First-principles data

Crystal; Space group; Theory; Result
SrMg2Bi2; C2/m; r2SCAN shifted to the HSE06 gap with spin–orbit coupling; "static index of refraction (electronic only) 3.88; optical dielectric constant 15.1; index of refraction n for 589 nm light 4.52; static electronic birefringence 0.701; birefringence at 589 nm 0.876; direct absorption onset at α = 1 μm⁻¹ 0.54 eV"
Bi2Si2O7; C2/m; r2SCAN shifted to the HSE06 gap with spin–orbit coupling; "static index of refraction (electronic only) 2.02; optical dielectric constant 4.10; index of refraction n for 589 nm light 2.09; static electronic birefringence 0.100; birefringence at 589 nm 0.107; Abbe number 22"
MgCdP2O7; C2; r2SCAN shifted to the HSE06 gap; "static index of refraction (electronic only) 1.66; optical dielectric constant 2.77; index of refraction n for 589 nm light 1.68; static electronic birefringence 0.025; birefringence at 589 nm 0.026; Abbe number 74"
BaCa2Zr2O7; Imm2; r2SCAN shifted to the HSE06 gap; "static index of refraction (electronic only) 1.95; optical dielectric constant 3.82; index of refraction n for 589 nm light 1.99; static electronic birefringence 0.025; birefringence at 589 nm 0.031; Abbe number 36"
PbCdIn2Br6; P4mm; r2SCAN+rVV10 shifted to the HSE06 gap; "static index of refraction (electronic only) 2.11; optical dielectric constant 4.45; index of refraction n for 589 nm light 2.23; static electronic birefringence 0.008; birefringence at 589 nm 0.002; Abbe number 12"
In8As7P; F-43m; r2SCAN+rVV10 shifted to the HSE06 gap; "static index of refraction (electronic only) 3.41; optical dielectric constant 11.6; index of refraction n for 589 nm light 3.79; direct absorption onset at α = 1 μm⁻¹ 0.60 eV; theoretical blueshift of the absorption onset from the bandgap 0.06 eV; direct absorption onset at α = 10 μm⁻¹ 2.11 eV"
Ca2GaF7; Pnma; r2SCAN shifted to the HSE06 gap; "static index of refraction (electronic only) 1.44; optical dielectric constant 2.07; index of refraction n for 589 nm light 1.45; static electronic birefringence 0.015; birefringence at 589 nm 0.016; Abbe number 100"
Al2VBr8; C2/m; r2SCAN+U+rVV10 shifted to the HSE06 gap; "static index of refraction (electronic only) 1.81; optical dielectric constant 3.29; index of refraction n for 589 nm light 1.85; static electronic birefringence 0.058; birefringence at 589 nm 0.063; Abbe number 36"
Rb3K2ReO6; C2/m; r2SCAN shifted to the HSE06 gap; "static index of refraction (electronic only) 1.92; optical dielectric constant 3.71; index of refraction n for 589 nm light 2.00; static electronic birefringence 0.030; birefringence at 589 nm 0.039; Abbe number 16"
VSbF10; P-1; r2SCAN+rVV10 shifted to the HSE06 gap; "static index of refraction (electronic only) 1.56; optical dielectric constant 2.43; index of refraction n for 589 nm light 1.58; static electronic birefringence 0.077; birefringence at 589 nm 0.085; Abbe number 35"
FrTi2Cl7; P21/m; r2SCAN+U+rVV10 shifted to the HSE06 gap; "static index of refraction (electronic only) 1.86; optical dielectric constant 3.44; index of refraction n for 589 nm light 1.91; static electronic birefringence 0.100; birefringence at 589 nm 0.131; Abbe number 18"
clinopyroxene NaMnGe2O6; -; r2SCAN+U shifted to the HSE06 gap; "static index of refraction (electronic only) 1.85; optical dielectric constant 3.43; index of refraction n for 589 nm light 1.90; static electronic birefringence 0.143; birefringence at 589 nm 0.162; direct absorption onset at α = 1 μm⁻¹ 2.93 eV"
LuScCCl2; P3m1; r2SCAN+rVV10 shifted to the HSE06 gap; "static index of refraction (electronic only) 2.58; optical dielectric constant 6.64; index of refraction n for 589 nm light 3.03; static electronic birefringence 0.314; birefringence at 589 nm 0.688; direct absorption onset at α = 1 μm⁻¹ 1.91 eV"
Rb3ScNp2O9; P-3m1; r2SCAN shifted to the HSE06 gap; "static index of refraction (electronic only) 2.15; optical dielectric constant 4.63; index of refraction n for 589 nm light 2.24; static electronic birefringence 0.013; birefringence at 589 nm 0.018; Abbe number 16"
RbPuSnBr6; P1; r2SCAN+rVV10 shifted to the HSE06 gap; "static index of refraction (electronic only) 1.89; optical dielectric constant 3.57; index of refraction n for 589 nm light 1.93; static electronic birefringence 0.087; birefringence at 589 nm 0.098; Abbe number 30"
CrWO4; Cmmm; r2SCAN+U shifted to the HSE06 gap; "static index of refraction (electronic only) 2.55; optical dielectric constant 6.48; index of refraction n for 589 nm light 2.83; static electronic birefringence 0.230; birefringence at 589 nm 0.207; direct absorption onset at α = 1 μm⁻¹ 1.90 eV"
CsCaAsO4; P21/m; r2SCAN shifted to the HSE06 gap; "static index of refraction (electronic only) 1.66; optical dielectric constant 2.74; index of refraction n for 589 nm light 1.67; static electronic birefringence 0.035; birefringence at 589 nm 0.036; Abbe number 54"
SrHfO3; R-3c; r2SCAN shifted to the HSE06 gap; "static index of refraction (electronic only) 1.95; optical dielectric constant 3.81; index of refraction n for 589 nm light 1.98; static electronic birefringence 0.023; birefringence at 589 nm 0.024; Abbe number 45"
Ba8Sb5Cl; I-4; r2SCAN+rVV10 shifted to the HSE06 gap; "static index of refraction (electronic only) 2.93; optical dielectric constant 8.60; index of refraction n for 589 nm light 4.43; static electronic birefringence 0.092; birefringence at 589 nm 0.208; direct absorption onset at α = 1 μm⁻¹ 1.51 eV"
K2PbSc2O6; C2/m; r2SCAN shifted to the HSE06 gap; "static index of refraction (electronic only) 1.91; optical dielectric constant 3.64; index of refraction n for 589 nm light 1.96; static electronic birefringence 0.167; birefringence at 589 nm 0.192; Abbe number 21"
RhPSe; Pca21; r2SCAN shifted to the HSE06 gap; "static index of refraction (electronic only) 3.93; optical dielectric constant 15.4; index of refraction n for 589 nm light 5.00; static electronic birefringence 0.076; birefringence at 589 nm 0.337; direct absorption onset at α = 1 μm⁻¹ 2.20 eV"
YbB2O4Cl; P-1; r2SCAN shifted to the HSE06 gap; "static index of refraction (electronic only) 1.78; optical dielectric constant 3.16; index of refraction n for 589 nm light 1.84; static electronic birefringence 0.163; birefringence at 589 nm 0.235; Abbe number 10"
NaBiMgBr6; P-31c; r2SCAN+rVV10 shifted to the HSE06 gap; "static index of refraction (electronic only) 2.03; optical dielectric constant 4.11; index of refraction n for 589 nm light 2.11; static electronic birefringence 0.056; birefringence at 589 nm 0.066; Abbe number 17"
CsLi3Y2S5; Cmcm; r2SCAN shifted to the HSE06 gap; "static index of refraction (electronic only) 2.14; optical dielectric constant 4.56; index of refraction n for 589 nm light 2.22; static electronic birefringence 0.076; birefringence at 589 nm 0.093; Abbe number 18"